When tetragonal Rh₅Ni₂ [No. 139] (at 4 gigapascals) is calculated with PET-OMat-S (machine-learned potential), the mean atomic volume is 13.0 Å³ per atom.
We ran DFT (r2SCAN) on orthorhombic Ga₄Al₃Sb₃As₄ [No. 44] and found that its mean atomic volume is 25.4 Å³ per atom.